* P-for-Si substitution at a Si dangling bond with three N back-bonds near the interface of Si3N4 on polar Al0.25Ga0.75N surfaces, 5.1 Å into the amorphous Si3N4 from interface 2, the N face, (000-1), of Al0.25Ga0.75N against Si3N4: r²SCAN (remark: one site in one model; one charge is only metastable; the glass itself may hold the carrier; a nearby site is lower; a lower state of another sort isn't counted; the same calculation in HSE06 missed its lab check) transition level above valence band of Al0.25Ga0.75N (+1/0) 0.70 eV
* a Ga dangling bond (backed by three N) with added O near the interface of SiO2 on the polar faces of Al0.25Ga0.75N, 0.6 Å into the Al0.25Ga0.75N from interface 1, the metal face, (0001), of Al0.25Ga0.75N against SiO2: HSE (remark: one site in one model; a metastable level; a lower structure may be missing; the passivant also bonds to other atoms; the passivant doesn't stay bonded at the defect; the defect moves or rebonds away from this site; this method missed its lab check) transition level above valence band of Al0.25Ga0.75N (+1/0) 1.57 eV